HfSbTe₄ in C2/m, No. 12 / optB86b-vdW (remark: doubtful: it includes the strain energy of another functional's geometry) / ΔE_f: -0.4 eV atom⁻¹
Bi₃Cs₃S₃TeSe₂ in Cm, No. 8 / HSE06 / ΔE_f: -0.8 eV atom⁻¹
SrP₃ in C2/m, No. 12 / LDA / ΔE_f: -0.7 eV atom⁻¹
Y3MnAl3Ge2 in P-62m / PBEsol (remark: not the ground state) / ΔE_f: -0.7 eV atom⁻¹
Sr2Ni3Pd3Sn in P1 / BLYP / ΔE_f: -0.3 eV atom⁻¹
Rh₆Mg₅Te in Cmmm, No. 65 / PBEsol / ΔE_f: -0.5 eV atom⁻¹
Ag₄Si in P4̄2₁c, No. 114 / PBEsol / ΔE_f: 0.1 eV atom⁻¹
B₃AlNAs₂P in Amm2, No. 38 / PBEsol / ΔE_f: -0.2 eV atom⁻¹
Ga₂MoTi₃ in P4/mmm, No. 123 / r2SCAN-L (remark: doubtful: it includes the strain energy of another functional's geometry) / ΔE_f: -0.4 eV atom⁻¹
ordered Sr₀.₅Ca₀.₅InAlTe₄ in P422, No. 89 / LDA (remark: doubtful: it includes the strain energy of another functional's geometry) / ΔE_f: -0.8 eV atom⁻¹
GeBi₂S₄ in R3̄m, No. 166, sheet, 1-layer slab / r2SCAN (remark: doubtful: it includes the strain energy of another functional's geometry) / ΔE_f: -0.3 eV atom⁻¹
SnGe5Se3Te2S in Cm / LDA (remark: doubtful: it includes the strain energy of another functional's geometry) / ΔE_f: -0.3 eV atom⁻¹
ordered Mg₀.₇₅Zn₀.₂₅O in Imm2, No. 44 / r2SCAN+D3(BJ) / ΔE_f: -2.6 eV atom⁻¹
V2O3 in Ia-3 / r2SCAN / ΔE_f: -2.6 eV atom⁻¹; vs measured: V2O3 (hexagonal, R-3c): formation enthalpy -1218.8 kJ/mol, or -2.5264 eV/atom (298 K)
Pd₈Pt₃Mg₂ in P1̄, No. 2 / HSE06 (remark: doubtful: it includes the strain energy of another functional's geometry) / ΔE_f: -0.4 eV atom⁻¹
PtLaGe₂ in Cmcm, No. 63 / r2SCAN+SOC / ΔE_f: -1.0 eV atom⁻¹
Cu4ZnHgGe2Se6Te2 in Amm2 / r2SCAN / ΔE_f: -0.3 eV atom⁻¹
ordered In₀.₄Ga₀.₆P in I4̄m2, No. 119 / HSE06 / ΔE_f: -0.4 eV atom⁻¹
InPS₃Se in P1, No. 1 / WC (remark: doubtful: it includes the strain energy of another functional's geometry) / ΔE_f: -0.3 eV atom⁻¹
W3Mo2S10 in Cm, sheet, 1 layer / rVV10 / ΔE_f: -0.8 eV atom⁻¹
In₄Au₅AgSb₄ in P1̄, No. 2 / vdW-DF-C09 (remark: doubtful: it includes the strain energy of another functional's geometry) / ΔE_f: 0.0 eV atom⁻¹
Al₃RhIr₂Hf₃ in P6̄2m, No. 189 / r2SCAN+rVV10 / ΔE_f: -1.0 eV atom⁻¹
TaSe2 in Cmce / r2SCAN+D3(BJ) / ΔE_f: -0.9 eV atom⁻¹
PbGe₅Se₆ in P6̄2m, No. 189 / r2SCAN+rVV10 / ΔE_f: -0.1 eV atom⁻¹
Mg2SiGeO6 in C2/m / rSCAN (remark: doubtful: it includes the strain energy of another functional's geometry) / ΔE_f: -2.6 eV atom⁻¹
Ti2Pt2CoCu3 in Pm / r2SCAN / ΔE_f: -0.4 eV atom⁻¹
H₃CdSI₃ in P1, No. 1 / GAM (remark: doubtful: it includes the strain energy of another functional's geometry) / ΔE_f: -0.4 eV atom⁻¹
Zn₃Au₅PdMg₃ in Imm2, No. 44 / HSE06 / ΔE_f: -0.5 eV atom⁻¹
Ga3Al2As3Sb2 in Cm / PBEsol / ΔE_f: -0.3 eV atom⁻¹
Au₆Pd₃Mn₂ in C2/m, No. 12 / PBEsol / ΔE_f: -0.1 eV atom⁻¹
Pt₂FeZr₅ in Pbam, No. 55 / HSE06 (remark: doubtful: it includes the strain energy of another functional's geometry) / ΔE_f: -0.5 eV atom⁻¹
TaMo3SeS5Te2 in Cm / HSE06+D3(BJ) (remark: doubtful: it includes the strain energy of another functional's geometry) / ΔE_f: -0.9 eV atom⁻¹